| formula | system | method | remark | result |
|---|---|---|---|---|
| the reaction IrCp(CO)2* + O* → Ir(cyclo[CCHCHCHCH])(CO)2* + OH* on Ir(111) precovered with 5.0 O per nm² | 1.61 nm² cell | rev-vdW-DF2 | this method missed its lab check on clean surfaces' barriers; an adsorbate's ring lies on the surface, and has nearly left its metal | activation barrier with respect to the separately adsorbed reactants 1.10 eV |
| reaction Ru(C2H5)Cl3* + H* → RuCl3* + C2H6* on the Al/Ru-terminated RuAl(110) surface | - | optB88-vdW//rev-vdW-DF2 | the same calculation in rev-vdW-DF2 missed its lab check; the saddle is only one stage's, and another may be higher; DFT didn't follow the whole path | activation barrier with respect to the separately adsorbed reactants 0.78 eV |
| the reaction Ni(iPr-dad)* + O* → Ni* + CH3CH(CH3)NCH(O)CHNCH(CH3)CH3* on Ni(111) | iPr-dad: 1,4-diisopropyl-1,4-diazabutadiene | rev-vdW-DF2 | this method missed its lab check; the saddle is only one stage's, and another may be higher; DFT didn't follow the whole path | activation barrier with respect to the separately adsorbed reactants 1.80 eV |
| reaction RhCp(CO)2* + O* → Rh(CO)2* + cyclo[CH(O)CHCHCHCH]* on Rh(211) precovered with 7.9 O per nm² | supercell area of 1.78 nm² | optB88-vdW//rev-vdW-DF2 | the same calculation in rev-vdW-DF2 missed its lab check on clean surfaces' barriers; the layer rearranges into a higher form than its reference, and a lower one may exist; an adsorbate's ring lies on the surface, and has nearly left its metal | activation barrier with respect to the separately adsorbed reactants 1.31 eV |
| the reaction Al(C2H5)3Cl* + Cu* → Al(C2H5)2Cl* + Cu(C2H5)* on Al/Cu-terminated θ-CuAl2(101) | - | r²SCAN+rVV10//rev-vdW-DF2 | the same calculation in rev-vdW-DF2 missed its lab check; only an estimate, as no saddle converged | activation barrier with respect to the separately adsorbed reactants 0.20 eV |
| reaction Al(CH3CH(CH2)CH3)3* + CuI* → Al(CH3CH(CH2)CH3)3I* + Cu* on Al/Cu-terminated η2-CuAl(001) (axes b < c < a) | - | RPBE//rev-vdW-DF2 | a pose with a barely broken bond is lower; only an estimate, as no saddle converged | activation barrier with respect to the separately adsorbed reactants 1.18 eV |
| reaction SiH4* + Cl* → SiH3* + HCl* on Ni/Si-terminated NiSi(111) precovered with 6.9 Cl per nm² | supercell area of 1.16 nm² | rev-vdW-DF2 | this method missed its lab check on clean surfaces' barriers; the layer rearranges into a higher form than its reference, and a lower one may exist; the surface itself rearranges; DFT didn't follow the whole path | activation barrier with respect to the separately adsorbed reactants 1.46 eV |
| reaction SiF* + H* → HF* + Si* on Si-terminated ZrSi2(021) (axes c < a < b) | - | r²SCAN+rVV10//rev-vdW-DF2 | the same calculation in rev-vdW-DF2 missed its lab check | activation barrier with respect to the separately adsorbed reactants 2.56 eV |
| reaction MoO(OH)Br2* + H* → MoOBr2* + H2O* on Mo/Si-terminated tetragonal MoSi2(110) | - | rev-vdW-DF2 | this method missed its lab check; the saddle is only one stage's, and another may be higher; DFT didn't follow the whole path | activation barrier with respect to the separately adsorbed reactants 1.83 eV |
| reaction SiH4* + Cl* → SiH3* + HCl* on Si-terminated MnP-type RhSi(011) (axes b < a < c) precovered with 8.8 Cl per nm² | supercell area of 1.58 nm² | RPBE//rev-vdW-DF2 | DFT didn't follow the whole path | activation barrier with respect to the separately adsorbed reactants 1.59 eV; reverse Ea relative to isolated adsorbed products 1.43 eV |
| the reaction N2H4* + Cl* → NH2NH* + HCl* on Ru(0001) precovered with 5.9 Cl per nm² | 1.02 nm² cell | RPBE//rev-vdW-DF2 | - | activation barrier with respect to the separately adsorbed reactants 1.75 eV; reverse Ea relative to isolated adsorbed products 0.77 eV |
| surface step Si2H6* + Br* → SiH3SiH2* + HBr* on the Si-terminated TaSi2(10-12) surface carrying 7.9 preadsorbed Br per nm² | supercell area of 1.53 nm² | optB88-vdW//rev-vdW-DF2 | the same calculation in rev-vdW-DF2 missed its lab check on clean surfaces' barriers; the surface itself rearranges; it may split as it lands; the layer rearranges into a higher form than its reference, and a lower one may exist; an adsorbed state may be short-lived; the layer has a lower arrangement that the search missed; the barrier may be too high, as the path starts above the reactants' lowest state; may include a further rebuilding of the surface | activation barrier with respect to the separately adsorbed reactants 1.82 eV |